Calculated properties

[HSE06] CaCoPtO6 [P312]: magnetization M = 0.3 Bohr magnetons per atom
[optB86b-vdW] Ru2Si [P-62m], on the lattice of Pd2Si: magnetization M = 0.0 Bohr magnetons per atom
[PBEsol] CaInVF6 [P312], -0.75% uniaxial strain along [0001]: magnetization M = 0.2 Bohr magnetons per atom
[PBEsol+SOC] MnRh2Al3 [P4/mmm], -1.5% biaxial strain in the (001) plane: magnetization M = 0.4 Bohr magnetons per atom
[LDA] Ni7Cu [Fm-3m], on the lattice of Pd7Cu: magnetization M = 0.5 Bohr magnetons per atom
[AM05] La2CrMoO8 [C2], +2% uniaxial strain along [001]: magnetization M = 0.2 Bohr magnetons per atom
[PBEsol] NaVCl3 [P63/mmc] (remark: not the ground state; doubtful: it relaxed to a cell whose proportions differ from the given one's by over 8%): magnetization M = 0.5 Bohr magnetons per atom
[r2SCAN] D019 WCo3 [P63/mmc], -2% uniaxial strain along [0001]: magnetization M = 0.3 Bohr magnetons per atom